First-principles data

Formula	Space group	System	Theory	ΔE_sub [eV]
WAs2	C2/m	Ir substituting for W, 1 in 12	DFT-r2SCAN	0.27
Ir2Si	Pnma	Au replacing Si, 1 in 8	DFT-r2SCAN	3.91
TiPt6Sn	P4/mmm	Pb replacing Sn, 1 in 4	DFT-r2SCAN	1.05
BaSn3O4	P-62c	Li replacing Sn, 1 in 12	DFT-PBEsol	0.25